SOGGA11 gives Pd4Co3CuO8 (space group R-3m) (remark: doubtful: it includes the strain energy of another functional's geometry) an E_f of -0.46 eV atom⁻¹.